Calculated properties

| crystal | system | theory | remark | result |
|---|---|---|---|---|
| amorphous In-Ga-Zn-O (In:Ga:Zn = 2:1:1) | Ga atom (bonded to 5 O at 1.82 to 2.31 Å), no defects, quench #8 | HSE06 on r2SCAN geometries | such values missed their lab check; a learned potential made the glass | quadrupole coupling C_Q of ⁷¹Ga -22.5 MHz |
| gallium zinc oxide (amorphous, 5 Ga per 1 Zn) | Ga atom (bonded to 4 O at 1.83 to 1.90 Å), no defects, quench #5 | DFT-r2SCAN | such values missed their lab check; a learned potential made the glass; the sign means little, as η is near 1 | quadrupole coupling C_Q of ⁷¹Ga 18.1 MHz; field-gradient asymmetry η 1 |
| amorphous In-Ga-Zn-O (In:Ga:Zn = 1:4:1) | Ga atom (bonded to 5 O; 2.27 Å from the defect) at interstitial H (charge -1; as a hydroxyl; nearest metals Ga at 2.3 Å, Ga at 2.4 Å, Ga at 2.6 Å, Ga at 2.7 Å and Ga at 2.8 Å) | HSE06 on r2SCAN geometries | such values missed their lab check; a learned potential made the glass; metals trap two of the electrons, and in HSE06 such forms are almost never as stable as charge +1; includes a lasting rearrangement of the glass | quadrupole coupling C_Q of ⁷¹Ga -18.4 MHz |
| amorphous In-Ga-Zn-O (In:Ga:Zn = 3:2:1) | Ga atom (bonded to 4 O; 3.49 Å from the defect) at an O vacancy holding one H (charge +1; as H on metal; the missing O was bonded to 3 In; nearest metals In at 2.0 Å, In at 2.5 Å, In at 3.2 Å, In at 3.3 Å and Ga at 3.5 Å) | LAK on r2SCAN geometries | such values missed their lab check; a learned potential made the glass; the sign means little, as η is near 1 | quadrupole coupling C_Q of ⁷¹Ga 15.3 MHz |
| amorphous In-Ga oxide (In:Ga = 1:2) | Ga atom (bonded to 4 O; 3.08 Å from the defect) at an O vacancy holding one H (charge -1; as H on metal; the missing O was bonded to 1 In and 2 Ga; nearest metals Ga at 1.6 Å, In at 1.7 Å, Ga at 2.1 Å, Ga at 3.2 Å and Ga at 3.8 Å) | DFT-r2SCAN | such values missed their lab check; a learned potential made the glass; metals trap two of the electrons, and in HSE06 such forms are almost never as stable as charge +1 | quadrupole coupling C_Q of ⁷¹Ga 18.6 MHz; field-gradient asymmetry η 0.86 |
| amorphous In-Ga-Zn-O (In:Ga:Zn = 2:3:1) | Ga atom (bonded to 4 O; to 5 O without the defect; 2.30 Å from the defect) at an O vacancy (charge 0; the missing O was bonded to 1 In, 2 Ga and 1 Zn; nearest metals In at 1.6 Å, Ga at 1.7 Å, Ga at 2.3 Å, Zn at 2.8 Å and Ga at 3.4 Å) | DFT-r2SCAN | such values missed their lab check; a learned potential made the glass | quadrupole coupling C_Q of ⁷¹Ga -16.9 MHz; field-gradient asymmetry η 0.71 |
| amorphous Ga2O3 | Ga atom (bonded to 4 O; 3.01 Å from the defect) at interstitial H (charge +1; as a hydroxyl; nearest metals Ga at 2.4 Å, Ga at 2.4 Å, Ga at 2.8 Å, Ga at 3.0 Å and Ga at 3.3 Å) | LAK on r2SCAN geometries | such values missed their lab check; a learned potential made the glass | quadrupole coupling C_Q of ⁷¹Ga 32.9 MHz |
| gallium zinc oxide (amorphous, 1 Ga per 1 Zn) | Ga atom (bonded to 4 O; 3.75 Å from the defect) at an O vacancy holding one H (charge -1; as H on metal; the missing O was bonded to 2 Ga and 2 Zn; nearest metals Ga at 1.1 Å, Ga at 1.7 Å, Zn at 2.3 Å, Zn at 2.4 Å and Zn at 3.5 Å) | HSE06 on r2SCAN geometries | such values missed their lab check; a learned potential made the glass; metals trap two of the electrons | quadrupole coupling C_Q of ⁷¹Ga 23.0 MHz |
| amorphous In-Ga oxide (In:Ga = 1:1) | Ga atom (bonded to 5 O at 1.84 to 2.04 Å), defect-free, quenched sample 7 | DFT-r2SCAN | such values missed their lab check; a learned potential made the glass | quadrupole coupling C_Q of ⁷¹Ga 7.4 MHz; field-gradient asymmetry η 0.11 |
| indium gallium oxide (amorphous, 1 In per 5 Ga) | Ga atom (bonded to 4 O; 3.95 Å from the defect) at an O vacancy (charge +2; the missing O was bonded to 1 In and 2 Ga; nearest metals Ga at 1.7 Å, Ga at 2.3 Å, In at 2.5 Å, Ga at 3.0 Å and Ga at 3.2 Å) | HSE06 on r2SCAN geometries | such values missed their lab check; a learned potential made the glass | quadrupole coupling C_Q of ⁷¹Ga 9.5 MHz |
| amorphous Ga-Zn oxide (Ga:Zn = 2:1) | Ga atom (bonded to 4 O; 3.73 Å from the defect) (the lower in coupling of 2 such) at an O vacancy holding one H (charge -1; as H on metal; the missing O was bonded to 3 Ga; nearest metals Ga at 1.6 Å, Ga at 1.7 Å, Ga at 2.2 Å, Zn at 3.3 Å and Ga at 3.5 Å) | HSE06 on r2SCAN geometries | such values missed their lab check; a learned potential made the glass; metals trap two of the electrons | quadrupole coupling C_Q of ⁷¹Ga -13.2 MHz |
| gallium zinc oxide (amorphous, 1 Ga per 5 Zn) | Ga atom (bonded to 4 O; 3.57 Å from the defect) at an O vacancy (charge +2; the missing O was bonded to 4 Zn; nearest metals Zn at 2.0 Å, Zn at 2.2 Å, Zn at 2.6 Å, Zn at 2.9 Å and Zn at 3.3 Å) | LAK on r2SCAN geometries | such values missed their lab check; a learned potential made the glass | quadrupole coupling C_Q of ⁷¹Ga 15.1 MHz |
| indium gallium oxide (amorphous, 2 In per 1 Ga) | Ga atom (bonded to 4 O; 3.89 Å from the defect) at interstitial H (charge -1; as H on metal; nearest metals In at 1.8 Å, In at 2.0 Å, Ga at 2.4 Å, Ga at 3.3 Å and Ga at 3.6 Å) | HSE06 on r2SCAN geometries | such values missed their lab check; a learned potential made the glass; usually not the lowest form at this charge | quadrupole coupling C_Q of ⁷¹Ga 13.6 MHz |
| amorphous In-Ga-Zn oxide (In:Ga:Zn = 1:2:1) | Ga atom (bonded to 4 O; 2.84 Å from the defect) at interstitial H (charge -1; as H on metal; nearest metals Ga at 1.6 Å, Ga at 1.8 Å, Ga at 2.8 Å, In at 3.0 Å and Ga at 3.2 Å) | LAK on r2SCAN geometries | such values missed their lab check; a learned potential made the glass; usually not the lowest form at this charge | quadrupole coupling C_Q of ⁷¹Ga -17.9 MHz |